Relaxed structures from a DFT study of Mg on Ge's site in Ge (Fd-3m); at the measured lattice

They can include metastable forms, forms that only their symmetry keeps from distorting, and reference structures, such as a clean host or a free molecule. Many lattices were held, and may come from another functional. Learned potentials proposed many of the starting structures, and made any amorphous part.

A supercell with the defect (63 Ge and 1 Mg atoms, charge -2), relaxed in r2SCAN:
64
Lattice="-11.3141 0.0001 0 -0.0001 11.3155 0 0 0 -11.3156" pbc="T T T"
Ge -10.592 0.722 -10.551
Ge -4.934 0.709 -10.607
Ge -7.765 3.55 -10.618
Ge -2.117 3.526 -10.613
Ge -10.605 6.38 -10.607
Ge -4.949 6.365 -10.622
Ge -7.788 9.198 -10.613
Ge -2.113 9.202 -10.618
Ge -6.366 2.119 -9.195
Ge -0.671 2.144 -9.177
Ge -9.195 4.949 -9.195
Ge -3.529 4.956 -9.2
Ge -6.358 7.786 -9.2
Ge -0.743 7.786 -9.201
Ge -9.171 10.644 -9.178
Ge -3.529 10.573 -9.201
Ge -7.765 0.701 -7.753
Ge -2.123 0.708 -7.795
Ge -10.614 3.55 -7.753
Ge -4.946 3.535 -7.783
Ge -7.779 6.369 -7.783
Ge -2.108 6.366 -7.78
Ge -10.606 9.193 -7.795
Ge -4.949 9.207 -7.78
Ge -3.534 2.119 -6.363
Ge -6.366 4.948 -6.362
Ge -0.715 4.957 -6.371
Ge -9.196 7.781 -6.363
Ge -3.529 7.786 -6.371
Ge -6.358 10.6 -6.371
Ge -0.705 10.611 -6.371
Ge -9.206 2.108 -6.348
Ge -4.976 0.7 -4.964
Ge -2.111 3.549 -4.964
Ge -10.614 6.339 -4.964
Ge -4.946 6.369 -4.95
Ge -7.766 9.204 -4.964
Ge -10.621 0.693 -4.917
Ge -7.788 3.527 -4.942
Ge -2.117 9.198 -4.941
Ge -0.672 7.763 -3.558
Ge -3.552 10.644 -3.558
Ge -6.381 2.108 -3.522
Ge -0.762 2.118 -3.532
Ge -9.206 4.933 -3.522
Ge -3.534 4.948 -3.534
Ge -6.366 7.781 -3.534
Ge -9.196 10.553 -3.532
Ge -7.812 0.693 -2.107
Ge -2.179 0.721 -2.136
Ge -10.621 3.503 -2.107
Ge -4.976 3.549 -2.115
Ge -7.765 6.338 -2.115
Ge -2.123 6.38 -2.123
Ge -10.593 9.136 -2.136
Ge -4.935 9.192 -2.123
Ge -9.195 2.119 -0.651
Ge -3.552 2.144 -0.743
Ge -6.358 4.957 -0.699
Ge -0.705 4.957 -0.709
Ge -9.17 7.763 -0.743
Ge -3.53 7.785 -0.672
Ge -6.357 10.611 -0.709
Mg -0.67 10.645 -0.743

A supercell with the defect (63 Ge and 1 Mg atoms, charge -2), relaxed in HSE06:
64
Lattice="-11.3141 0.0001 0 -0.0001 11.3155 0 0 0 -11.3156" pbc="T T T"
Ge -10.59 0.724 -10.55
Ge -4.935 0.708 -10.606
Ge -7.765 3.55 -10.617
Ge -2.118 3.525 -10.612
Ge -10.606 6.38 -10.606
Ge -4.951 6.364 -10.621
Ge -7.789 9.197 -10.612
Ge -2.115 9.2 -10.616
Ge -6.365 2.119 -9.196
Ge -0.672 2.144 -9.177
Ge -9.195 4.949 -9.196
Ge -3.529 4.956 -9.2
Ge -6.359 7.786 -9.201
Ge -0.742 7.785 -9.199
Ge -9.171 10.643 -9.177
Ge -3.53 10.573 -9.199
Ge -7.765 0.701 -7.754
Ge -2.123 0.707 -7.795
Ge -10.614 3.549 -7.754
Ge -4.946 3.535 -7.783
Ge -7.78 6.368 -7.783
Ge -2.109 6.364 -7.779
Ge -10.607 9.192 -7.795
Ge -4.95 9.206 -7.779
Ge -3.533 2.119 -6.364
Ge -6.366 4.949 -6.363
Ge -0.714 4.957 -6.371
Ge -9.195 7.782 -6.364
Ge -3.529 7.786 -6.371
Ge -6.358 10.601 -6.371
Ge -0.705 10.61 -6.371
Ge -9.205 2.109 -6.349
Ge -4.975 0.7 -4.964
Ge -2.112 3.549 -4.964
Ge -10.614 6.339 -4.964
Ge -7.766 9.203 -4.964
Ge -10.62 0.694 -4.918
Ge -7.787 3.527 -4.942
Ge -4.947 6.368 -4.95
Ge -2.118 9.197 -4.94
Ge -0.673 7.762 -3.558
Ge -3.552 10.643 -3.558
Ge -6.38 2.109 -3.523
Ge -0.76 2.12 -3.534
Ge -9.205 4.935 -3.523
Ge -3.533 4.949 -3.534
Ge -6.366 7.782 -3.534
Ge -9.194 10.555 -3.534
Ge -7.811 0.694 -2.108
Ge -2.18 0.723 -2.137
Ge -10.62 3.504 -2.108
Ge -4.976 3.549 -2.115
Ge -7.765 6.339 -2.115
Ge -2.123 6.379 -2.122
Ge -10.591 9.135 -2.137
Ge -4.935 9.192 -2.122
Ge -9.193 2.121 -0.653
Ge -3.552 2.144 -0.742
Ge -6.357 4.957 -0.7
Ge -0.705 4.957 -0.709
Ge -9.17 7.763 -0.742
Ge -3.531 7.784 -0.673
Ge -6.358 10.611 -0.709
Mg -0.67 10.645 -0.743

A supercell with the defect (63 Ge and 1 Mg atoms, charge -2), relaxed in PBEsol:
64
Lattice="-11.3141 0.0001 0 -0.0001 11.3155 0 0 0 -11.3156" pbc="T T T"
Ge -4.934 0.709 -10.604
Ge -2.116 3.529 -10.614
Ge -7.763 3.551 -10.619
Ge -10.605 6.381 -10.604
Ge -4.946 6.368 -10.622
Ge -7.786 9.199 -10.614
Ge -2.104 9.211 -10.628
Ge -10.593 0.721 -10.539
Ge -6.367 2.12 -9.195
Ge -0.674 2.148 -9.175
Ge -9.194 4.947 -9.195
Ge -3.528 4.958 -9.201
Ge -6.357 7.787 -9.201
Ge -0.743 7.79 -9.205
Ge -9.166 10.642 -9.175
Ge -3.525 10.573 -9.205
Ge -2.125 0.708 -7.796
Ge -4.946 3.535 -7.783
Ge -7.779 6.369 -7.783
Ge -2.107 6.368 -7.784
Ge -10.606 9.19 -7.796
Ge -4.946 9.208 -7.784
Ge -7.765 0.7 -7.75
Ge -10.614 3.55 -7.75
Ge -3.533 2.119 -6.362
Ge -6.367 4.948 -6.362
Ge -0.716 4.959 -6.373
Ge -9.195 7.782 -6.362
Ge -3.529 7.786 -6.373
Ge -6.355 10.599 -6.373
Ge -0.703 10.612 -6.374
Ge -9.209 2.106 -6.345
Ge -4.98 0.7 -4.964
Ge -2.11 3.549 -4.965
Ge -10.614 6.335 -4.964
Ge -7.765 9.205 -4.965
Ge -10.623 0.691 -4.912
Ge -7.789 3.526 -4.941
Ge -4.946 6.369 -4.95
Ge -2.117 9.198 -4.944
Ge -0.675 7.76 -3.563
Ge -3.555 10.641 -3.563
Ge -6.384 2.106 -3.52
Ge -0.766 2.116 -3.529
Ge -9.208 4.93 -3.52
Ge -3.534 4.947 -3.534
Ge -6.368 7.781 -3.534
Ge -9.199 10.549 -3.529
Ge -7.817 0.691 -2.105
Ge -2.191 0.719 -2.135
Ge -10.624 3.498 -2.105
Ge -4.98 3.55 -2.115
Ge -7.765 6.335 -2.115
Ge -2.125 6.379 -2.124
Ge -10.595 9.124 -2.134
Ge -4.935 9.19 -2.124
Mg -0.657 10.658 -0.756
Ge -3.554 2.149 -0.74
Ge -6.355 4.96 -0.698
Ge -0.703 4.96 -0.711
Ge -9.165 7.76 -0.74
Ge -3.526 7.789 -0.672
Ge -6.354 10.613 -0.711
Ge -9.197 2.117 -0.647

A supercell with the defect (63 Ge and 1 Mg atoms, charge -2), relaxed in RPBE:
64
Lattice="-11.3141 0.0001 0 -0.0001 11.3155 0 0 0 -11.3156" pbc="T T T"
Ge -4.935 0.708 -10.603
Ge -2.117 3.528 -10.613
Ge -7.763 3.552 -10.619
Ge -10.606 6.38 -10.603
Ge -4.944 6.37 -10.621
Ge -7.787 9.198 -10.613
Ge -2.087 9.228 -10.646
Ge -10.598 0.716 -10.54
Ge -6.367 2.12 -9.194
Ge -0.676 2.146 -9.174
Ge -9.194 4.947 -9.194
Ge -3.529 4.957 -9.2
Ge -6.358 7.786 -9.2
Ge -0.744 7.795 -9.209
Ge -9.168 10.64 -9.174
Ge -3.52 10.571 -9.209
Ge -7.766 0.703 -7.75
Ge -2.126 0.708 -7.795
Ge -10.611 3.549 -7.75
Ge -4.946 3.536 -7.783
Ge -7.779 6.368 -7.783
Ge -2.108 6.371 -7.786
Ge -10.606 9.189 -7.795
Ge -4.944 9.207 -7.786
Ge -3.534 2.119 -6.362
Ge -6.367 4.948 -6.362
Ge -0.715 4.961 -6.374
Ge -9.195 7.781 -6.362
Ge -3.529 7.786 -6.371
Ge -6.354 10.6 -6.374
Ge -0.703 10.612 -6.373
Ge -9.21 2.105 -6.343
Ge -4.978 0.703 -4.963
Ge -2.11 3.55 -4.966
Ge -10.611 6.336 -4.963
Ge -4.946 6.368 -4.95
Ge -7.765 9.205 -4.966
Ge -10.624 0.69 -4.909
Ge -7.788 3.526 -4.941
Ge -2.117 9.198 -4.943
Ge -0.677 7.759 -3.56
Ge -3.556 10.639 -3.56
Ge -6.386 2.105 -3.519
Ge -0.77 2.113 -3.527
Ge -9.21 4.928 -3.519
Ge -3.534 4.947 -3.535
Ge -6.368 7.78 -3.535
Ge -9.201 10.545 -3.527
Ge -7.819 0.69 -2.104
Ge -2.19 0.714 -2.129
Ge -10.624 3.495 -2.105
Ge -4.979 3.549 -2.118
Ge -7.766 6.336 -2.118
Ge -2.127 6.379 -2.123
Ge -10.6 9.125 -2.129
Ge -4.936 9.188 -2.123
Mg -0.646 10.67 -0.767
Ge -3.556 2.147 -0.738
Ge -6.354 4.961 -0.699
Ge -0.703 4.959 -0.71
Ge -9.168 7.759 -0.738
Ge -3.522 7.793 -0.671
Ge -6.356 10.612 -0.71
Ge -9.2 2.115 -0.644
